Formula; Case; Theory; Remark; Result
gas-phase dissociative ionization e⁻ + Al(allyl)Me2 → AlMe2 + allyl⁺ + 2 e⁻; -; CCSD(T)//ωB97X-D3(BJ); not checked against measurements; thermochemical threshold energy at 0 K 11.05 eV
amorphous In-Ga-Zn-O (In:Ga:Zn = 2:1:1); "O atom (of a hydroxyl; neighbours In at 2.16 Å (which has 5 O), In at 2.22 Å (6 O); H at 0.980 Å; 0.98 Å from the defect) at interstitial H (charge +1; as a hydroxyl; nearest metals Zn at 2.5 Å, In at 2.6 Å, In at 2.7 Å, In at 2.9 Å and In at 3.2 Å)"; LAK ΔSCF on r²SCAN geometries; "a learned potential made the glass; without the cell's charged background, about 0.2 eV higher per unit of positive charge"; core-level O 1s binding-energy shift (relative to its element's mean in the defect-free film) 1.85 eV
gaseous Hf(OH); name: hydroxohafnium; ωB97M-V//ωB97X-D3(BJ); "an electronic state is unsure; more diffuse functions might bind the anion more; the ion is at best metastable"; "Hf 5d share of the extra electron's orbital in the relaxed anion 87 %; share of the extra electron's orbital in the relaxed anion that lies outside the free atoms' occupied shells 13 %; root-mean-square radius of the extra electron's orbital in the relaxed anion 1.8 Å"
amorphous Ga2O3; Ga atom (bonded to 4 O at 1.80 to 1.90 Å), defect-free, quenched sample 1; HSE06 on r²SCAN geometries; "such values missed their lab check; a learned potential made the glass; the sign means little, as η is near 1"; quadrupole coupling C_Q of ⁷¹Ga 21.2 MHz